Crystal & System & Functional & Remark & Result \\
\hline
amorphous HfO$_{2}$ surface bearing 6.7 OH groups per nm² & reaction O-H* + Hf(MeCp)2Me2 → O-Hf(MeCp)2Me* + CH4 (Hf(MeCp)2Me2 = dimethylbis(methylcyclopentadienyl)hafnium) at a full inhibitor layer of (dimethylamino)trimethylsilane (bound by SiMe3(NMe2) + H* → SiC3H9* + C2H7N; 2.5 per nm²), less one molecule per cell,, lateral cell area 1.19 nm², under 10 Pa of gas & transition-state theory on r2SCAN+rVV10 & not checked against measurements; one patch of a glass that a learned potential made; other bonds change too; with estimated vibrations & log10 of the site-normalised net rate (s⁻¹) at 150 °C, parallel reactions not considered -7.6; log10 of the site-normalised net rate (s⁻¹) at 250 °C, parallel reactions not considered -6.7; log10 of the site-normalised net rate (s⁻¹) at 350 °C, parallel reactions not considered -6.1 \\
β-Si$_{3}$N$_{4}$(0001) with mixed OH/NH termination (6.0 and 6.0 groups per nm², respectively) & reaction O-H* + HfCl4 → O-HfCl3* + HCl at a full inhibitor layer of bis(dimethylamino)dimethylsilane (bound by SiMe2(NMe2)2 + H* → SiC4H12N* + C2H7N; 2.0 per nm²), less one molecule per cell,, lateral cell area 1.50 nm², under 10 Pa of gas & transition-state theory on HSE06-D3(BJ)//r2SCAN+rVV10 & not checked against measurements; from a constrained structure, not a true saddle; the slab has a lower form; with estimated vibrations & log10 of the site-normalised net rate (s⁻¹) at 150 °C, parallel reactions not considered -5.6; log10 of the site-normalised net rate (s⁻¹) at 250 °C, parallel reactions not considered -2.0; log10 of the site-normalised net rate (s⁻¹) at 350 °C, parallel reactions not considered 0.4 \\
bare Ru(0001) surface & reaction HfCp(NMe2)3 → C11H22HfN3* + H* (by C-H scission; HfCp(NMe2)3 = (cyclopentadienyl)tris(dimethylamido)hafnium) at a full inhibitor layer of C6H6 (bound by C6H6 → C6H6*; 2.5 per nm²), lateral cell area 1.57 nm², under 10 Pa of gas & transition-state theory on r2SCAN+rVV10 & not checked against measurements; assumes that the H is carried off; includes a rearrangement of the surface; the inhibitors move aside, over an unknown barrier; with estimated vibrations & log10 of the site-normalised net rate (s⁻¹) at 150 °C, parallel reactions not considered -17.2; log10 of the site-normalised net rate (s⁻¹) at 250 °C, parallel reactions not considered -15.3; log10 of the site-normalised net rate (s⁻¹) at 350 °C, parallel reactions not considered -13.9 \\
bare TiN(100) & reaction C5H13O2Si* + H2 → C5H14O2Si + H* at a full inhibitor layer of trimethoxy(propyl)silane (bound by Si(nPr)(OMe)3 → SiC5H13O2* + CH3O*; 1.7 per nm²), 1.78 nm² cell, gas at 10 Pa & transition-state theory on rev-vdW-DF2//r2SCAN+rVV10 & r2SCAN+rVV10 missed its lab check on layers' densities and losses; a higher saddle may lie on the way & log10 of the site-normalised net rate (s⁻¹) at 150 °C, parallel reactions not considered -14.4; log10 of the site-normalised net rate (s⁻¹) at 250 °C, parallel reactions not considered -10.9; log10 of the site-normalised net rate (s⁻¹) at 350 °C, parallel reactions not considered -8.4; log10 of the site-normalised net rate (s⁻¹) at 450 °C, parallel reactions not considered -6.7 \\
amorphous SiO2 with 4.1 OH per nm² & reaction O-H* + Mo(C6H6)2 → O-Mo(C6H6)(C6H6·H)* at a full inhibitor layer of acetic acid (bound by AcOH + OH* → C2H3O2* + H2O; 3.4 per nm²), 1.45 nm² cell, gas at 10 Pa & transition-state theory on rev-vdW-DF2//r2SCAN+rVV10 & not checked against measurements; a structure isn't fully relaxed; one patch of a glass that a learned potential made; the product can fall back, so it assumes a further step that takes 1 s; the slab has a lower form; with estimated vibrations & log10 of the site-normalised net rate (s⁻¹) at 150 °C, parallel reactions not considered -31.1; log10 of the site-normalised net rate (s⁻¹) at 250 °C, parallel reactions not considered -27.9; log10 of the site-normalised net rate (s⁻¹) at 350 °C, parallel reactions not considered -25.6 \\
amorphous Al$_{2}$O$_{3}$ surface bearing 7.2 OH groups per nm² & reaction O-H* + MoCl5 → O-MoCl4* + HCl at a full inhibitor layer of HCOOH (bound by HCOOH + OH* → CHO2* + H2O; 4.5 per nm²), less one molecule per cell,, lateral cell area 1.11 nm², under 10 Pa of gas & transition-state theory on HSE06-D3(BJ)//r2SCAN+rVV10 & not checked against measurements; one patch of a glass that a learned potential made; the slab has a lower form; with estimated vibrations & log10 of the site-normalised net rate (s⁻¹) at 250 °C, parallel reactions not considered -7.2; log10 of the site-normalised net rate (s⁻¹) at 400 °C, parallel reactions not considered -4.1; log10 of the site-normalised net rate (s⁻¹) at 550 °C, parallel reactions not considered -3.4 \\
amorphous WO$_{3}$ with an OH density of 4.1 nm⁻², as a model of native W oxide & reaction O-H* + MoO2Cl2 → O-MoO2Cl* + HCl at a full inhibitor layer of bis(dimethylamino)dimethylsilane (bound by SiMe2(NMe2)2 + 2 H* → SiC4H13N* + C2H7N; 2.0 per nm²), less one molecule per cell,, lateral cell area 1.46 nm², under 10 Pa of gas & transition-state theory on rev-vdW-DF2//r2SCAN+rVV10 & not checked against measurements; from a constrained structure, not a true saddle; one patch of a glass that a learned potential made; with estimated vibrations & log10 of the site-normalised net rate (s⁻¹) at 250 °C, parallel reactions not considered 4.2; log10 of the site-normalised net rate (s⁻¹) at 400 °C, parallel reactions not considered 3.9; log10 of the site-normalised net rate (s⁻¹) at 550 °C, parallel reactions not considered 3.3 \\
bare W(110) surface & reaction MoOCl4 → MoOCl3* + Cl* at a full inhibitor layer of butylphosphonic acid (bound by BuPO3H2 → PC4H10O3* + ½ H2; 5.4 per nm²), lateral cell area 1.48 nm², under 10 Pa of gas & transition-state theory on r2SCAN+rVV10 & not checked against measurements; each molecule is taken to wait as the bound ion; from a constrained structure, not a true saddle; includes a rearrangement of the surface; the adsorbed precursor is ionized, so this holds only at about one per cell; the inhibitors move aside, over an unknown barrier; the product can fall back, so it assumes a further step that takes 1 s; the top may be a constrained point on the way into the layer; with estimated vibrations & log10 of the site-normalised net rate (s⁻¹) at 250 °C, parallel reactions not considered -12.0; log10 of the site-normalised net rate (s⁻¹) at 400 °C, parallel reactions not considered -9.6; log10 of the site-normalised net rate (s⁻¹) at 550 °C, parallel reactions not considered -8.1 \\